compound & system & functional & remark & isotropic ¹⁷⁷Hf hyperfine coupling a [MHz] & axial ¹⁷⁷Hf hyperfine coupling b (A∥ = a + 2b) [MHz] \\
\hline
m-HfO₂ & La atom occupying a Hf lattice site (La_Hf), charge 0, spin 1/2, about C1 symmetry, nucleus: Hf with 7 O at 2.03 to 2.22 Å, 3.12 Å from the atom with the most spin & DD-PBE0 on HSE06 geometries & the isotropic part lacks core polarization & -7.14 & -0.30 \\